DFT results

| Crystal | Symmetry | Case | Functional | Remark | Result |
|---|---|---|---|---|---|
| gas-phase dissociative electron attachment e⁻ + Hf(NH2)(NMe2) → Hf(NMe2) + NH2⁻ | - | - | CCSD(T)//ωB97X-D3(BJ) | not checked against measurements | thermochemical threshold at 0 K 3.75 eV |
| LaNi4B | P6/mmm | r2SCAN structure | HSE06 | - | average Fermi velocity 5.45 ×10⁵ m/s |